wurtzite beryllium oxide in P63mc, no. 186, nitrogen dopant on an oxygen site (NO), uncharged, spin magnetic moment 1 μB; PBEsol (partly with r²SCAN force constants) + T-matrix (remark: not checked against measurements; leaves out scattering by the defect's spin or reorientation); lowest-lying phonon scattering resonance frequency, phase-shift derived, sharp or broad 5.5 THz
the aqueous cleavage of the Si-O bond of Si(CH3)2(OH)-OSiH3 (a cluster model of a low-k organosilicate) by HF with HCl, 3 further explicit waters, etchant at 1 mol/L, its parts already together, associative path; B3LYP-D4/C-PCM (remark: this method missed its lab check); free energy rise between the two structures that determine the ωB97M-V barrier (25 °C) 69.7 kJ mol⁻¹
amorphous Ta2O5 with 4.7 OH per nm², reaction O-H* + O-TaCl4* → (O)2TaCl3* + HCl (later ligand exchange; following O-H* + TaCl5 → O-TaCl4* + HCl; the grafted Ta is bonded to one O of the surface; one surface proton has also moved), 1.27 nm² cell; r²SCAN+rVV10 (remark: may be largely strain; one patch of a glass that a learned potential made); zero-point energy correction to the reaction energy to the separated products -0.11 eV
Cu diffusion along the Σ7 (21-30)[0001] symmetric tilt grain boundary in hcp Ru; PBEsol (remark: the same calculation in r2SCAN missed its lab check); total activation energy for diffusion along [0001] 2.41 eV; total activation energy for diffusion along [4-510] 3.59 eV
an N vacancy near the interface of Si3N4 on the polar faces of GaN, 3.7 Å into the amorphous Si3N4 from interface 2, the N face, (000-1), of GaN against Si3N4, at a site bonded to 3 Si; r2SCAN (remark: one site in one model; includes a wider rearrangement of the stack; the carrier is trapped on other atoms nearby; not converged with the cell's size; the same calculation in HSE06 missed its lab check); defect effective U parameter centered on charge state +1 0.35 eV; defect effective U parameter centered on charge state 0 0.40 eV
wurtzite aluminum nitride, silver dopant on an aluminum site (AgAl), charge +1, spin 3/2, about C3v symmetry, nucleus: N with 3 Al at 1.88 to 1.90 Å and 1 Ag at 2.12 Å, 2.12 Å from the atom with the most spin, mean of 3 alike; r²SCAN on HSE06 geometries (remark: in a test radical the isotropic part was over 25% off the all-electron value); isotropic ¹⁴N hfcc 10.2 MHz; axial part b of the ¹⁴N hyperfine interaction (A∥ = a_iso + 2b) 7.13 MHz
bare cubic TaN(100), distorted, C atom (in CH3; bonded to 3 H, and to Ta of the surface) of reacted CH3F (split into CH3 (on Ta) and F (on Ta)), coverage 0.65 per nm²; r²SCAN ΔSCF on r²SCAN+rVV10 geometries (remark: not checked against measurements; the thin slab distorts; the surface is metastable, as it has a lower form; the slab is probably too thin, so it may be 0.4 eV off; other products may be lower); C 1s CLS (reference: C bonded to 3 H and F in CH3F gas, WF of the adsorbate-free surface added) -7.16 eV; initial-state part of the C 1s shift (relative to C bonded to 3 H and F in gaseous CH3F, after adding the adsorbate-free surface's work function) -3.63 eV; final-state (screening) part of the C 1s shift (relative to C bonded to 3 H and F in gaseous CH3F, after adding the adsorbate-free surface's work function) -3.53 eV
bare Pt(111) facet, reaction TiCl3* → TiCl2* + Cl* (further dissociation; following TiCl4 → TiCl3* + Cl*; the grafted Ti is bonded to three Pt of the surface), lateral cell area of 1.07 nm²; r²SCAN+rVV10 (remark: not checked against measurements; its electronic state is in doubt); reaction energy (ΔE_rxn) 0.36 eV; ΔEr (product at best site found) 0.25 eV
ScAl in Pm-3m, no. 221, dissolved V, chemical potentials bounded by the elemental phases or spontaneous vacancy formation, competing compounds not considered; PBEsol on r²SCAN geometries (remark: the same calculation in r2SCAN missed its lab check; this route is in doubt); equilibrium activation energy for diffusion by the Sc vacancy mechanism, relative to its most stable site (Sc-rich limit) 4.25 eV; equilibrium Ea for Al-vacancy-assisted diffusion from the ground-state site, Sc-rich 3.39 eV; equilibrium Ea for Sc-vacancy-assisted diffusion from the ground-state site, Al-rich 1.75 eV; equilibrium activation energy for diffusion by the Al vacancy mechanism, relative to its most stable site (Al-rich limit) 4.62 eV
hydroxylated monoclinic HfO2(001) with 7.6 bridging OH per nm², ordered monolayer of the aminosilane C14H16F17NSi (O-H* + R-SiMe2(NMe2) → O-SiMe2R* + HNMe2, R = 1H,1H,2H,2H-perfluorodecyl), 2.53 × 10¹⁴ molecules/cm², 2 per cell; BEEF-vdW on rev-vdW-DF2 geometries (remark: this kind of calculation missed its lab check; such changes were mostly too negative); ΔWF upon coating (vacuum-level offset, band bending not included) 0.52 eV
α-alumina in R-3c, no. 167, nickel dopant on an aluminum site (NiAl), charge 0, spin 1/2, about C1 symmetry, nucleus: O with 1 Ni at 1.87 Å and 3 Al at 1.87 to 2.00 Å, 1.87 Å from the atom with the most spin; PBEsol on HSE06 geometries; isotropic hyperfine interaction with the oxygen-17 nucleus -1.05 MHz; ¹⁷O anisotropic hfi parameter (A∥ − a)/2 2.06 MHz; e²qQ/h for ¹⁷O -5.61 MHz; Voronoi spin population of the atom -0.021 electrons
amorphous Ga-Zn oxide (Ga:Zn = 1:1), H atom (neighbours Zn at 1.54 Å (which has 2 O), Zn at 1.79 Å (4 O); nearest O at 2.26 and 2.61 Å) at an O vacancy holding one H (charge +1; as H on metal; the missing O was bonded to 1 Ga and 3 Zn; nearest metals Zn at 2.0 Å, Zn at 2.0 Å, Ga at 2.1 Å, Zn at 2.1 Å and Ga at 3.2 Å); HSE06 on r²SCAN geometries (remark: such values missed their lab check, which had only other elements; a learned potential made the glass); ²H quadrupole coupling constant C_Q 0.101 MHz; ηQ 0.05
single Ag adatom on clean Si(100)-p(2×2) with buckled dimers; transition-state theory on HSE06//r²SCAN+rVV10 with r²SCAN+rVV10's prefactor (remark: the same calculation in r2SCAN+rVV10 missed its lab check on barriers); hopping rate per path in the second easiest direction at 25 °C 110 s⁻¹; hopping rate per path in the second easiest direction at 100 °C 15000 s⁻¹; hopping rate per path in the second easiest direction at 250 °C 3.9e+06 s⁻¹; hopping rate per path in the second easiest direction at 400 °C 8.6e+07 s⁻¹
aqueous oxidation of the Ge-Ge bond of GeH3-GeH3 (a cluster model of germanium) by H2SO5, 3 extra explicit H2O, preassociated etchant at 1 mol/L, concerted oxidation; LC-ωPBE-D3(BJ)/SMD//B3LYP-D4 (remark: this method missed its lab check; the change with temperature is unreliable; B3LYP-D4 and ωB97M-V disagree, so the saddle may be misplaced; ωB97M-V's barriers for Ge and SiGe are far above those from measured etch rates); decadic logarithm of the Eyring–Polanyi rate per bond in s⁻¹ at 80 °C with the pre-formed etchant complex at 1 mol dm⁻³ -14.2; decadic logarithm of the Eyring–Polanyi rate per bond in s⁻¹ at 130 °C with the pre-formed etchant complex at 1 mol dm⁻³ -11.8
second transition state in the aqueous cleavage of the Ta-O bond of TaO(OH)2-OTaO(OH)2 (a cluster model of Ta2O5) by two HF, 3 further explicit waters, etchant at 1 mol/L, its parts already together, a path on which the metal first binds the new group; at this point: Ta-F forms and H transfer; B3LYP-D4/C-PCM; Ta–O_LG distance (LG: leaving group) 1.907 angstrom; imag. freq. (abs. value) 84 1/cm; length of the forming Ta–F bond 3.364 angstrom; angle between the incoming and leaving groups at the reaction center 69 degrees
non-crystalline In–Ga–Zn oxide with [In]:[Ga]:[Zn] = 1:4:1, O atom (of a hydroxyl; neighbours Ga at 1.93 Å (which has 4 O), Ga at 1.98 Å (5 O); H at 1.003 Å; 1.0 Å from the defect) at interstitial H (charge +1; as a hydroxyl; nearest metals Ga at 2.3 Å, Ga at 2.4 Å, Ga at 2.7 Å, Ga at 3.0 Å and Ga at 3.0 Å), broadening width 1 eV, energies corrected to reproduce the experimental peak in ZnO; r²SCAN with a full core hole (remark: such values missed their lab check; a learned potential made the glass); E_onset (O K-edge, σ = 0.25 Mb) 533.88 eV; O K-edge XAS centroid (528–548 eV) 539.56 eV; location of the 1st of 2 maxima in the O K-edge absorption cross-section 535.4 eV; energy of the 2nd of 2 peaks in the O K-edge XANES 540.4 eV
niobium trialuminide (NbAl3) in I4/mmm, no. 139, vacancy-mediated germanium diffusion, occupying the Al lattice site, associated with a missing Al atom; optB86b-vdW on r²SCAN geometries (remark: not checked against measurements); Eb(solute–vacancy), with Eb > 0 for attraction 0.36 eV
wurtzite GaN with Zn on 12.5% of the cation sites and W on 4.17% of the cation sites, stress-free, one quasi-random Ga40Zn6W2N48 cell, uniform polarization reversal through the layered hexagonal structure; LDA (remark: not checked against measurements); polarization switching barrier 361.8 meV per formula unit; energy difference between the reversed and initial states at fixed dopant positions 4.6 meV per formula unit; switched charge density along c divided by two (Ps) 134.3 μC/cm2
amorphous SiO2 with 4.1 OH per nm², band of the C-C stretch of CH3 bonded to C (mixed with the N-C stretch of CH2 bonded to C and N; the lower in wavenumber of 2 such; one mode per cell) at the reacting site after the step (O)2Hf(NEtMe)2* + H2O → (O)2Hf(NEtMe)(OH)* + HNEtMe (earlier: Hf(NEtMe)4 binds at O-H and loses NEtMe as HNEtMe, then the grafted group loses NEtMe as HNEtMe to another O-H), 1.5 nm² cell; r²SCAN+rVV10 (remark: not checked against measurements; one small patch, and a learned potential made the glass; the product may have lower forms); per-cell infrared absorption intensity for light polarized normal to the surface 0.1 km/mol
Si22C22O33H66 supercell representing low-k OSG (SiCOH) with one terminal methyl per Si, reaction Si-CH3 + H2S → Si-SH + CH4 of one molecule with one Si-CH3 bond, for one representative 1.85 Å Si–C bond, attacked Si coordinated by 3 O and 1 C, leaving C by 3 H and 1 Si, at 110°, 111° and 112° to the breaking bond; r²SCAN+rVV10 (remark: the glass is a bond-switching model); zero-point shift in the energy of the molecular precursor state at the bond (free gas and empty glass as reference) 0.06 eV; ZPE of the transition state minus that of the free gas and the empty glass 0.03 eV; zero-point vibrational energy correction to ΔE_rxn (from the separated molecule and glass, by-product taken out to the gas phase) 0.07 eV
dimolybdenum carbide (Mo2C) in Pbcn, no. 60, migration of the indium interstitial, a < c < b; r2SCAN; Bader atomic charge of indium in the transition-state configuration 0.28 e; local magnetic moment on In in the transition state 0 μB; defect relaxation volume in the saddle-point configuration 21.4 Å^3; minimum In-Mo distance at the transition state 2.42 angstrom; minimum In-C distance at the transition state 2.75 angstrom
trigonal Te in P3121, interstitial Au; HSE06 + a hydrogenic model with r²SCAN's band mass (remark: an unsure finite-size correction; a lower state may be missing; spin-orbit coupling matters here, and is left out; less sure for a partly filled d or f shell; this method missed its lab check); (+1/0) charge transition level above the VBM 0.61 eV; (+1/0) charge transition level below the CBM 0.00 eV
β-Si3N4(0001) surface with 6.0 NH2/nm² and 6.0 NH/nm², reaction N-H* + InCp → N-In* + CpH (first ligand exchange), lateral cell size 1.50 nm²; HSE06-D3(BJ)//r²SCAN+rVV10; computed gap between the highest occupied and lowest unoccupied levels of the unreacted thin slab (surface states included) 4.14 eV; E_HOMO (slab, vs. vacuum, before reaction) -4.87 eV; slab LUMO energy relative to vacuum before the reaction step -0.73 eV; computed thin-slab band gap including surface states after the reaction and removal of any gaseous product 3.88 eV; top of the slab's occupied states referenced to vacuum after the step once any gaseous product has left -5.08 eV; post-reaction slab LUMO (vs. vacuum, any volatile product removed) -1.19 eV
HfO2/SiO2 on Si0.5Ge0.5(001) strained to Si, O atom (bonded to 2 Si at 1.61 to 1.64 Å with an angle of 124°; 2.4 Å into the amorphous SiO2 from the SiO2/HfO2 interface nearest the channel's lower face) in a stack; PBEsol ΔSCF on HSE06 geometries (remark: atoms' shifts narrowly missed their lab check; one small model of the interface; the alloy is an ordered stand-in); O 1s core-level shift relative to the mean binding energy inside the amorphous SiO2 on the channel's top face -0.29 eV; initial-state contribution to the O 1s core-level shift relative to the mean line position inside the amorphous SiO2 on the upper face of the channel -0.29 eV; final-state (FS) part of the oxygen 1s photoemission shift, measured from the average line inside the amorphous SiO2 atop the channel 0.00 eV